Computed values

Crystal  Space group  System  Method  Electron affinity [eV]
magnesium selenide(01-12) surface  R3m  terminated by half a plane of Mg over Se and Se, from the bulk band edges  r²SCAN+rVV10  3.37
Ti3Pt4Bi2Sb2  I-42m  (110) surface, ending in Pt over Ti2Bi2, from the bulk band edges  r2SCAN meta-GGA  3.69